Compound, System, Method, Remark, Result
a-InGaO (In:Ga = 2:1), "In atom (neighbours O at 2.05, 2.08, 2.16, 2.27 and 2.29 Å; nearest metal Ga at 3.00 Å), quenched structure 8, no defects", r²SCAN, not checked against measurements; a learned potential made the glass, In 1s XPS binding energy shift (initial-state approximation) referenced to the mean of all In sites in the defect-free film 0.36 eV
a-InZnO (In:Zn = 1:3), "In atom (bonded to 5 O; 3.42 Å from the defect) at an O vacancy (charge +2; the missing O was bonded to 2 In and 2 Zn; nearest metals Zn at 2.1 Å, Zn at 2.5 Å, In at 2.5 Å, Zn at 2.9 Å and In at 2.9 Å)", r²SCAN, "not checked against measurements; a learned potential made the glass; includes a lasting rearrangement of the glass; without the cell's charged background, about 0.2 eV higher per unit of positive charge; with the core hole its sign may differ", "In 1s XPS binding energy shift (initial-state approximation) referenced to the mean of all In sites in the defect-free film -0.02 eV; In 1s binding energy shift in the initial-state approximation, relative to the same atom without the defect 0.00 eV"
amorphous In-Ga-Zn oxide (In:Ga:Zn = 2:1:1), "In atom (bonded to 6 O; 3.14 Å from the defect) at interstitial H (charge -1; as a hydroxyl; nearest metals Zn at 2.6 Å, In at 2.7 Å, In at 3.0 Å, In at 3.1 Å and In at 3.1 Å)", r²SCAN, "not checked against measurements; a learned potential made the glass; metals trap two of the electrons, and in HSE06 such forms are almost never as stable as charge +1; includes a lasting rearrangement of the glass; without the cell's charged background, about 0.2 eV higher per unit of positive charge; with the core hole its sign may differ", "In 1s XPS binding energy shift (initial-state approximation) referenced to the mean of all In sites in the defect-free film -0.02 eV; In 1s binding energy shift in the initial-state approximation, relative to the same atom without the defect 0.23 eV"
a-InGaZnO (In:Ga:Zn = 2:3:1), "In atom (bonded to 6 O; 3.69 Å from the defect) at an O vacancy (charge +2; the missing O was bonded to 1 In and 2 Ga; nearest metals Ga at 1.9 Å, In at 2.0 Å, Ga at 2.2 Å, In at 2.9 Å and Ga at 3.6 Å)", r²SCAN, "not checked against measurements; a learned potential made the glass; includes a lasting rearrangement of the glass; without the cell's charged background, about 0.2 eV higher per unit of positive charge; with the core hole its sign may differ", "In 1s XPS binding energy shift (initial-state approximation) referenced to the mean of all In sites in the defect-free film -0.15 eV; In 1s binding energy shift in the initial-state approximation, relative to the same atom without the defect 0.14 eV"
a-InGaZnO (In:Ga:Zn = 3:1:1), "In atom (bonded to 6 O; 3.52 Å from the defect) at an O vacancy with one H 2.7 Å away (charge -1; as H on metal; the missing O was bonded to 4 In; the metals nearest to the vacant site are In at 1.9 Å, In at 2.3 Å, In at 2.6 Å, In at 2.7 Å and In at 2.8 Å)", r²SCAN, "not checked against measurements; a learned potential made the glass; it may ionize in a larger cell; metals trap two of the electrons, and in HSE06 such forms are almost never as stable as charge +1; without the cell's charged background, about 0.2 eV higher per unit of positive charge; with the core hole its sign may differ", "In 1s XPS binding energy shift (initial-state approximation) referenced to the mean of all In sites in the defect-free film 0.05 eV; In 1s binding energy shift in the initial-state approximation, relative to the same atom without the defect -0.34 eV"
a-InGaZnO (In:Ga:Zn = 3:2:1), "In atom (bonded to 5 O; to 6 O without the defect; 3.83 Å from the defect) at an O vacancy (charge 0; the missing O was bonded to 1 In and 2 Ga; nearest metals In at 1.7 Å, Ga at 1.8 Å, Ga at 2.6 Å, Ga at 3.1 Å and In at 3.8 Å)", r²SCAN, not checked against measurements; a learned potential made the glass; with the core hole its sign may differ, "In 1s XPS binding energy shift (initial-state approximation) referenced to the mean of all In sites in the defect-free film 0.37 eV; In 1s binding energy shift in the initial-state approximation, relative to the same atom without the defect 0.19 eV"
amorphous In-Zn oxide (In:Zn = 5:1), "In atom (bonded to 6 O; 3.61 Å from the defect) at interstitial H (charge -1; as H on metal; nearest metals Zn at 1.8 Å, In at 2.0 Å, In at 3.3 Å, In at 3.3 Å and In at 3.4 Å)", r²SCAN, "not checked against measurements; a learned potential made the glass; usually not the lowest form at this charge; without the cell's charged background, about 0.2 eV higher per unit of positive charge; with the core hole its sign may differ", "In 1s XPS binding energy shift (initial-state approximation) referenced to the mean of all In sites in the defect-free film -0.82 eV; In 1s binding energy shift in the initial-state approximation, relative to the same atom without the defect -0.17 eV"
a-InZnO (In:Zn = 2:1), "In atom (bonded to 6 O; 3.72 Å from the defect) at interstitial H (charge -1; as H on metal; nearest metals Zn at 1.6 Å, Zn at 2.4 Å, In at 2.7 Å, In at 3.3 Å and In at 3.4 Å)", r²SCAN, "not checked against measurements; a learned potential made the glass; usually not the lowest form at this charge; without the cell's charged background, about 0.2 eV higher per unit of positive charge; with the core hole its sign may differ", "In 1s XPS binding energy shift (initial-state approximation) referenced to the mean of all In sites in the defect-free film -0.39 eV; In 1s binding energy shift in the initial-state approximation, relative to the same atom without the defect -0.11 eV"
a-InGaZnO (In:Ga:Zn = 2:1:3), "In atom (bonded to 6 O; 2.50 Å from the defect) at interstitial H (charge -1; as a hydroxyl; nearest metals In at 2.5 Å, In at 2.5 Å, Zn at 2.9 Å, In at 2.9 Å and Zn at 3.0 Å)", r²SCAN, "not checked against measurements; a learned potential made the glass; metals trap two of the electrons, and in HSE06 such forms are almost never as stable as charge +1; includes a lasting rearrangement of the glass; without the cell's charged background, about 0.2 eV higher per unit of positive charge; with the core hole its sign may differ", "In 1s XPS binding energy shift (initial-state approximation) referenced to the mean of all In sites in the defect-free film -0.12 eV; In 1s binding energy shift in the initial-state approximation, relative to the same atom without the defect -0.05 eV"
a-InGaO (In:Ga = 1:1), "In atom (neighbours O at 2.11, 2.13, 2.13, 2.18, 2.31 and 2.35 Å; nearest metal Ga at 3.09 Å), quenched structure 6, no defects", r²SCAN, not checked against measurements; a learned potential made the glass, In 1s XPS binding energy shift (initial-state approximation) referenced to the mean of all In sites in the defect-free film -0.31 eV
a-InGaO (In:Ga = 3:1), "In atom (bonded to 5 O; 3.48 Å from the defect) at interstitial H (charge -1; as H on metal; nearest metals In at 1.8 Å, In at 2.1 Å, In at 2.8 Å, In at 2.9 Å and In at 3.5 Å)", r²SCAN, "not checked against measurements; a learned potential made the glass; usually not the lowest form at this charge; without the cell's charged background, about 0.2 eV higher per unit of positive charge; with the core hole its sign may differ", "In 1s XPS binding energy shift (initial-state approximation) referenced to the mean of all In sites in the defect-free film -0.04 eV; In 1s binding energy shift in the initial-state approximation, relative to the same atom without the defect 0.04 eV"
amorphous In-Ga-Zn oxide (In:Ga:Zn = 4:1:1), "In atom (bonded to 5 O; 3.04 Å from the defect) at an O vacancy (charge +2; the missing O was bonded to 2 In and 1 Ga; nearest metals Ga at 2.2 Å, In at 2.3 Å, In at 2.4 Å, Zn at 3.0 Å and In at 3.0 Å)", r²SCAN, "not checked against measurements; a learned potential made the glass; includes a lasting rearrangement of the glass; without the cell's charged background, about 0.2 eV higher per unit of positive charge; with the core hole its sign may differ", "In 1s XPS binding energy shift (initial-state approximation) referenced to the mean of all In sites in the defect-free film 0.21 eV; In 1s binding energy shift in the initial-state approximation, relative to the same atom without the defect -0.04 eV"
a-InGaZnO (In:Ga:Zn = 10:1:1), "In atom (neighbours O at 2.09, 2.17, 2.19, 2.21, 2.25 and 2.30 Å; nearest metal In at 3.12 Å; 2.39 Å from the defect) at interstitial H (charge +1; as a hydroxyl; nearest metals In at 2.4 Å, In at 2.6 Å, In at 2.7 Å, In at 2.8 Å and In at 3.1 Å)", r²SCAN, "not checked against measurements; a learned potential made the glass; without the cell's charged background, about 0.2 eV higher per unit of positive charge; with the core hole its sign may differ", "In 1s XPS binding energy shift (initial-state approximation) referenced to the mean of all In sites in the defect-free film 0.22 eV; In 1s binding energy shift in the initial-state approximation, relative to the same atom without the defect 0.59 eV"
amorphous In-Ga-Zn oxide (In:Ga:Zn = 1:1:2), "In atom (bonded to 5 O; 3.88 Å from the defect) at an O vacancy holding two H (charge +2; as one H on metal and a hydroxyl; the missing O was bonded to 1 Ga and 2 Zn; nearest metals Ga at 1.9 Å, Zn at 2.0 Å, Zn at 2.5 Å, Ga at 3.3 Å and Zn at 3.4 Å)", r²SCAN, "not checked against measurements; a learned potential made the glass; without the cell's charged background, about 0.2 eV higher per unit of positive charge; with the core hole its sign may differ", "In 1s XPS binding energy shift (initial-state approximation) referenced to the mean of all In sites in the defect-free film 0.41 eV; In 1s binding energy shift in the initial-state approximation, relative to the same atom without the defect 0.11 eV"
a-InZnO (In:Zn = 1:2), "In atom (with a share of the trapped electrons; neighbours O at 2.07, 2.08 and 2.32 Å; nearest metal In at 2.79 Å; 3.04 Å from the defect) at interstitial H (charge -1; as a hydroxyl; nearest metals Zn at 2.3 Å, Zn at 2.4 Å, In at 2.8 Å, Zn at 3.0 Å and In at 3.0 Å)", r²SCAN, "not checked against measurements; a learned potential made the glass; it may ionize in a larger cell; metals trap two of the electrons, and in HSE06 such forms are almost never as stable as charge +1; without the cell's charged background, about 0.2 eV higher per unit of positive charge; with the core hole its sign may differ", "In 1s XPS binding energy shift (initial-state approximation) referenced to the mean of all In sites in the defect-free film 0.51 eV; In 1s binding energy shift in the initial-state approximation, relative to the same atom without the defect 0.74 eV"
amorphous In-Ga-Zn oxide (In:Ga:Zn = 1:4:1), "In atom (bonded to 5 O; to 6 O without the defect; 2.77 Å from the defect) at an O vacancy (charge +2; the missing O was bonded to 1 In, 1 Ga and 1 Zn; nearest metals Ga at 2.0 Å, Zn at 2.3 Å, In at 2.8 Å, Ga at 3.1 Å and Zn at 3.1 Å)", r²SCAN, "not checked against measurements; a learned potential made the glass; includes a lasting rearrangement of the glass; without the cell's charged background, about 0.2 eV higher per unit of positive charge; with the core hole its sign may differ", "In 1s XPS binding energy shift (initial-state approximation) referenced to the mean of all In sites in the defect-free film 0.62 eV; In 1s binding energy shift in the initial-state approximation, relative to the same atom without the defect 0.33 eV"
amorphous InGaZnO4 (cooled at 270 K/ps), "In atom (with a share of the trapped electrons; neighbours O at 2.16, 2.28, 2.37 and 2.57 Å; nearest metal Zn at 2.99 Å; 2.62 Å from the defect) at interstitial H (charge -1; as a hydroxyl; nearest metals In at 2.4 Å, In at 2.6 Å, Zn at 2.6 Å, Zn at 2.8 Å and Ga at 2.9 Å)", r²SCAN, "not checked against measurements; a learned potential made the glass; it may ionize in a larger cell; metals trap two of the electrons, and in HSE06 such forms are almost never as stable as charge +1; includes a lasting rearrangement of the glass; without the cell's charged background, about 0.2 eV higher per unit of positive charge; with the core hole its sign may differ", "In 1s XPS binding energy shift (initial-state approximation) referenced to the mean of all In sites in the defect-free film 0.14 eV; In 1s binding energy shift in the initial-state approximation, relative to the same atom without the defect 0.13 eV"
a-InZnO (In:Zn = 1:5), "In atom (bonded to 4 O; to 5 O without the defect; 2.63 Å from the defect) at interstitial H (charge -1; as H on metal; nearest metals Zn at 1.7 Å, Zn at 1.7 Å, Zn at 2.6 Å, In at 2.6 Å and In at 3.3 Å)", r²SCAN, "not checked against measurements; a learned potential made the glass; usually not the lowest form at this charge; without the cell's charged background, about 0.2 eV higher per unit of positive charge; with the core hole its sign may differ", "In 1s XPS binding energy shift (initial-state approximation) referenced to the mean of all In sites in the defect-free film 0.24 eV; In 1s binding energy shift in the initial-state approximation, relative to the same atom without the defect 0.17 eV"
a-InGaZnO (In:Ga:Zn = 1:3:2), "In atom (bonded to 5 O; 2.65 Å from the defect) at interstitial H (charge -1; as a hydroxyl; nearest metals Zn at 2.4 Å, Ga at 2.4 Å, In at 2.7 Å, Zn at 2.8 Å and Zn at 2.8 Å)", r²SCAN, "not checked against measurements; a learned potential made the glass; metals trap two of the electrons, and in HSE06 such forms are almost never as stable as charge +1; without the cell's charged background, about 0.2 eV higher per unit of positive charge; with the core hole its sign may differ", "In 1s XPS binding energy shift (initial-state approximation) referenced to the mean of all In sites in the defect-free film 0.14 eV; In 1s binding energy shift in the initial-state approximation, relative to the same atom without the defect 0.09 eV"
In₂O₃ in the amorphous phase, "In atom (with a share of the trapped electrons; neighbours O at 2.09, 2.09, 2.14 and 2.63 Å; nearest metal In at 2.88 Å; 2.19 Å from the defect) at an O vacancy (charge 0; the missing O was bonded to 4 In; nearest metals In at 1.7 Å, In at 2.2 Å, In at 2.3 Å, In at 2.6 Å and In at 3.8 Å)", r²SCAN, not checked against measurements; a learned potential made the glass; it may ionize in a larger cell; includes a lasting rearrangement of the glass; with the core hole its sign may differ, "In 1s XPS binding energy shift (initial-state approximation) referenced to the mean of all In sites in the defect-free film 0.57 eV; In 1s binding energy shift in the initial-state approximation, relative to the same atom without the defect 0.60 eV"